Computed values

r2SCAN meta-GGA gives Ir₂TiHfLa [I-4m2] an ε1 at 633 nm of -2.5 and an Im(ε) at 633 nm of 21. r2SCAN+rVV10 predicts that La5PtTe4 [I4/mmm] has an ε1 at 633 nm of 2.9 and an Im(ε) at 633 nm of 3.8. r2SCAN meta-GGA gives Zn₉La₂Sr [R-3m] an ε1 at 633 nm of -8.1 and an Im(ε) at 633 nm of 20. r2SCAN meta-GGA gives TlMgGd₂ [Fm-3m] an ε1 at 633 nm of 2.5 and an Im(ε) at 633 nm of 24.